non-crystalline InGaZnO4 formed by cooling at 270 kelvin per picosecond, O atom (neighbours Zn at 1.98 Å (which has 4 O), Zn at 1.98 Å (5 O), In at 2.08 Å (4 O), Zn at 2.19 Å (4 O); 3.14 Å from the defect) at an O vacancy holding one H (charge -1; as H on metal; the missing O was bonded to 2 In and 1 Ga; nearest metals Ga at 1.6 Å, In at 2.1 Å, In at 2.7 Å, Ga at 3.5 Å and Ga at 3.6 Å) / r²SCAN (remark: not checked against measurements; a learned potential made the glass; it may ionize in a larger cell; metals trap two of the electrons, and in HSE06 such forms are almost never as stable as charge +1; without the cell's charged background, about 0.2 eV higher per unit of positive charge; with the core hole its sign may differ) / initial-state O 1s binding-energy shift (relative to its element's mean in the defect-free film) -0.22 eV / initial-state O 1s binding-energy shift (relative to the same atom without the defect) 0.57 eV
gaseous Rh(PF3)3, name: tris(trifluorophosphine)rhodium / r2SCAN-D4//ωB97X-D3(BJ) (remark: not checked against measurements) / vertical ionization energy 8.23 eV / adiabatic ionization energy 7.38 eV / vertical electron affinity 2.17 eV / adiabatic electron affinity 3.19 eV / anion vertical detachment energy 4.07 eV
cleavage of chlorine from surface-bound SiClCH2CHCH2, with SiCH2CHCH2 and Cl both staying adsorbed, on CoSi2(111) terminated by silicon / harmonic transition-state theory on optB88-vdW//rev-vdW-DF2 (remark: the same calculation in rev-vdW-DF2 missed its lab check on barriers; the saddle has no imaginary mode on a rigid slab) / log10 of the forward rate constant in s⁻¹ (200 °C) 4.2 / log10 of the forward rate constant in s⁻¹ (300 °C) 5.8 / log10 of the forward rate constant in s⁻¹ (400 °C) 7.0 / log10 of the backward rate constant in s⁻¹ (300 °C, per site at unit coverages) 6.8
the gas-phase reaction GaF3(NCMe) → GaF3 + MeCN, NCMe: acetonitrile / PBE0-D3(BJ) / Ga-N distance to the leaving ligand in the reactant 2.044 Å / total Wiberg-Mayer bond order to the leaving ligand 0.43 / relaxed force constant of the bond that breaks 110 N/m / Bader charge on the leaving ligand in the reactant 0.12 e / electronic dissociation energy to unrelaxed fragments 141 kJ/mol
an O vacancy near the interface of Al2O3 on GaN(0001), 0.8 Å into the amorphous Al2O3 from interface 1, the Ga face, (0001), of GaN against Al2O3, at a site bonded to 2 Al + 1 Ga / HSE (remark: one site in one model; a metastable level; this method missed its lab check) / transition level above valence band of GaN (+1/0) 1.82 eV / transition level below conduction band of GaN (+1/0) 1.39 eV / transition level above valence band of amorphous Al2O3 (+1/0) 2.33 eV / transition level below conduction band of amorphous Al2O3 (+1/0) 3.11 eV
Cu (space group Fm-3m), cleavage on the (210) plane, cut between atomic planes 0.80 Å apart / RPBE on rescaled r2SCAN geometries (remark: not checked against measurements) / relaxed work of separation (both faces together, in the 1×1 cell) 2.74 J/m² / rigid work of separation (both faces together, unrelaxed) 2.84 J/m² / peak traction (in rigid separation, estimated at r2SCAN's peak opening) 17.7 GPa
the aqueous equilibrium [La(H2O)9]³⁺ + H3SiO4⁻ ⇌ [La(H3SiO4)(H2O)7]²⁺ + 2 H2O, ligand, in any protonation state: silicate / ωB97M-V/SMD//B3LYP-D4 with 12 explicit outer waters (remark: this method missed its lab check; the method's mean absolute error on like measurements is 1.8 log units) / log10 of the binding constant at 25 °C 1.9 / standard Gibbs energy of reaction at 25 °C -10.7 kJ/mol
rearranged form of fluorinated β-Ga2O3(010), with terminal F and bridging F, after adsorbing 1.5 HF per nm², removal of one surface atom as GaF3(g), 1.37 nm² cell / RPBE//r2SCAN+rVV10 (remark: not checked against measurements; a rebuilt layer, which a real surface needn't reach; an upper bound) / removal energy (at the easiest site found, with any ligands taken from the surface) 1.58 eV
monoclinic ZrO2 (space group P21/c), S on O's site, charge +2, on the O site with 3 Zr at 2.05 to 2.16 Å / r²SCAN / Bader charge of O (one atom 2.9 Å from the defect's centre) -1.36 e / Bader charge of O (one atom 3.0 Å from the defect's centre) -1.35 e / Bader charge of Zr (one atom 3.2 Å from the defect's centre) 2.63 e / Bader charge of O (one atom 3.3 Å from the defect's centre) -1.35 e / Bader charge of O (mean over 2 atoms 3.4 Å from the defect's centre) -1.30 e / Bader charge of O (one atom 3.8 Å from the defect's centre) -1.34 e
2H-AlN, carbon-on-nitrogen substitution (C(N)), μ_tot(q = 0) = 1 μB, μ_tot(q = -1) = 0 μB / HISS (remark: this level is far from its measurements; such values missed their lab check) / vertical emission energy if radiative (electron capture at charge 0) 3.54 eV / vertical photoionization energy (electron release from charge -1) 5.30 eV / vertical emission energy if radiative (hole capture at charge -1) 1.32 eV / vertical photoionization energy (hole release from charge 0) 3.07 eV
hexagonal SiC (4H, P6₃mc) with 1.0×10²¹ N atoms/cm³ occupying 2.08% of the C positions, periodic array of neutral dopants, site beside 4 Si (quasi-cubic), at the undoped r2SCAN lattice, site symmetry 3m / r²SCAN (remark: not checked against measurements; another form is close in energy, and other methods may prefer it) / change from spin-orbit coupling in the Fermi level's depth in the band (undoped host with as many electrons in rigid bands) 0.000 eV
gaseous TaHCl, name: chlorohydridotantalum / ωB97M-V//ωB97X-D3(BJ) (remark: not checked against measurements; a ground state's spin is unsure) / vertical ionization energy 7.73 eV / adiabatic ionization energy 7.44 eV / vertical electron affinity 1.28 eV / adiabatic electron affinity 1.48 eV / anion vertical detachment energy 1.69 eV